At the HSE level, a defect pair of Ga incorporated on the Al sublattice and Si incorporated on the Al sublattice in sapphire (aluminum oxide) (charge 0, spin 1/2, about C3 symmetry, nucleus: O with 3 Al at 1.81 to 1.91 Å and 1 Ga at 1.96 Å, 1.96 Å from the atom with the most spin, mean of 3 alike) (remark: this charge is never the stable one) shows a Np↑ − Np↓ in the atom's PAW sphere of 0.080 electrons. According to GGA-PBEsol, polar orthorhombic (Pca21) ZrO2 with Sr on 6.25% of the cation sites and Mo on 6.25% of the cation sites (zero pressure, single Zr28Sr2Mo2O64 SQS realization, uniform (no nucleation or domain walls) switching via Pbcm with through-plane O displacement past the cations) (remark: the same calculation in r2SCAN+rVV10 missed its lab check; real films switch at far lower fields) has a forward-switching intrinsic Ec, from the steepest gradient of the energy–polarization path of 14.3 MV/cm and an intrinsic switching field from the maximum slope of the energy path, backward of 13.6 MV/cm. At the HSE06 ΔSCF on r2SCAN geometries level, an O atom (neighbours Zn at 1.95 Å (which has 4 O), Ga at 1.95 Å (5 O), Ga at 2.02 Å (5 O), Zn at 2.03 Å (4 O)) in amorphous In-Ga-Zn-O (In:Ga:Zn = 1:2:1) (undefected host, quenched structure no. 8) (remark: not checked against measurements; a learned potential made the glass) shows a ΔEB(O 1s) with respect to the pristine-film O average of 0.76 eV. According to rev-vdW-DF2 on r2SCAN+rVV10 geometries, the reaction Hf-O + NH3 → Hf-NH2 + H-O of one molecule with one Hf-O bond in vitreous Hf2Si2O5N2 (one scissile bond of 2.24 Å picked for a low-energy TS, attacked Hf centre bearing 6 O, departing O bearing 1 Si and 2 Hf at 98° and 142° to the scissile bond) (remark: not checked against measurements; a learned potential made the glass; other bonds change too; the search is unsure in glasses with a metal; includes a lasting rearrangement of the glass) has a ΔE(free molecule + empty glass → pre-reaction complex) of -0.47 eV.